When the reaction CH3F* → CH3* + F* on N/Ti-terminated TiN(100) is calculated with optB88-vdW//rev-vdW-DF2 (remark: the same calculation in rev-vdW-DF2 missed its lab check), the activation energy from the adsorbed reactant is 0.60 eV and the energy of the activated complex relative to the reactant in the gas phase is 0.15 eV.
We ran binary-encounter-Bethe (BEB) theory on Hartree-Fock orbitals with an ωB97M-V threshold on gaseous Si2H6 (name: disilane) (remark: not checked against measurements) and found that its σ_ion (total, electron impact, 12 eV) is 0.236 Å², its σ_ion (total, electron impact, 15 eV) is 1.40 Å², its σ_ion (total, electron impact, 20 eV) is 3.76 Å², its σ_ion (total, electron impact, 30 eV) is 6.91 Å², its σ_ion (total, electron impact, 50 eV) is 8.78 Å² and its σ_ion (total, electron impact, 70 eV) is 8.81 Å².
We ran transition-state theory on r2SCAN+rVV10 on the reaction [C4H10O3P]H* + Ru(EtCp)2 → [C4H10O3P]Ru(EtCp)* + EtCpH (Ru(EtCp)2 = bis(ethylcyclopentadienyl)ruthenium) at a full inhibitor layer of butylphosphonic acid (bound by BuPO3H2 → PC4H10O3* + ½ H2; 5.4 per nm²), less one molecule per cell, on clean W(110) (in-plane cell area 1.48 nm², pressure of the gas 10 Pa) (remark: not checked against measurements; from a constrained structure, not a true saddle; the final products' energy is unknown; the reference layer relaxed to a lower form; with estimated vibrations) and found that its base-10 logarithm of the per-site net rate in s⁻¹ at 150 °C, assuming no competing reactions is -61.7, its base-10 logarithm of the per-site net rate in s⁻¹ at 250 °C, assuming no competing reactions is -50.3 and its base-10 logarithm of the per-site net rate in s⁻¹ at 350 °C, assuming no competing reactions is -42.5.
When the ligand transfer F* + Hacac → acac* + HF, which hands acac to a top Al atom (originally bonded to 3 O and 3 F) on fluorinated α-Al2O3(0001), with 15.3 F per nm² (1.37 nm² cell) is calculated with r2SCAN+rVV10 (remark: a surface atom is also pulled from its site; the product has a lower form), the zero-point vibrational energy correction to the overall reaction energy, separated reactants to separated products is -0.11 eV.
We ran r2SCAN on HSE06 geometries on a defect pair of Si-site Mg and a C monovacancy in 4H-SiC (4H polytype, charge +1, spin 1/2, on the hexagonal site of Si and the quasi-cubic site of C, about C1 symmetry, nucleus: Si with 4 C at 1.86 to 1.89 Å, 1.86 Å from the atom with the most spin) and found that its net spin within the atom's Voronoi cell is -0.001 electrons.
When C migration by the interstitial mechanism in CoAl (Pm-3m) (at the highest saddle for diffusion in three dimensions, C next to 4 Co and 2 Al) is calculated with r2SCAN (remark: run without spin, though r2SCAN would give the crystal moments), the net Bader charge of carbon is -1.85 e and the V_Bader(C) is 10.8 Å^3.
We ran r2SCAN+rVV10 on adsorbed Ir cluster of size n = 4 on Ir(111) (lowest-energy structure found, unreacted with the surface) (remark: this method missed its lab check; a larger cell may hold a lower, longer shape) and found that its per-atom dissociation energy of the supported cluster into isolated adatoms is 0.74 eV, its adatom detachment energy (one atom, final state an isolated adatom) is 1.00 eV, its per-atom energy with the bulk metal as zero is 1.42 eV, its binding energy per atom relative to free atoms (positive = bound) is 6.16 eV and its energy required to break up into separate 2- and 2-atom clusters on the surface is 1.42 eV.
When monoclinic (P21/c) Hf0.5Zr0.5O2 with La on 6.25% of the cation sites, Ce on 3.12% of the cation sites and compensating vacancies on 1.56% of the O sites (stress-free, one quasi-random Zr15Hf14La2CeO63 cell) is calculated with HSE06 (remark: not checked against measurements), the mean electronic dielectric constant is 4.41.